Calculated properties

SnHgAg2Te2S2 [Fmm2, no. 42]
functional: r2SCAN+rVV10
volume-specific absorption cross-section σ_abs/V of a small sphere in H₂O (400–700 nm): 8.9 μm²/μm³
volume-specific absorption cross-section σ_abs/V of a small sphere in H₂O (700–1350 nm): 2.8 μm²/μm³